Computed values

[HSE] Ni2GeSe4 (Fd-3m, #227) (remark: doubtful: the run may have ended in a false, metastable or unconverged electronic or spin state): formation energy per atom = -0.2 eV atom⁻¹